Computed values

[r²SCAN+rVV10 on r²SCAN geometries] fluorinated monoclinic HfO₂(1̄11) surface with 18.3 F atoms per nm², recoil ejection of HfF from the surface, kick 25° from the outward normal at a random open azimuth to the group HfF as a whole, which has 3 Hf-O and 4 Hf-F bonds to the surface and whose Hf lies 1.78 Å below the highest atom, 1.31 nm² cell at 0 K (remark: not checked against measurements): neutral HfF removal energy at frozen geometry = 20.67 eV
[r²SCAN+rVV10 on r²SCAN geometries] reconstructed OH-terminated amorphous SiO₂ surface with 2.8 HF/nm² added, recoil ejection of SiF2 from the surface, whole SiF₂ group kicked along the outward surface normal, 2 Si–O bonds to the surface, group's Si atom 3.09 Å below the topmost atom, 1.45 nm² cell, 0 K (remark: not checked against measurements; a learned potential made the glass): neutral SiF₂ removal energy at frozen geometry = 10.65 eV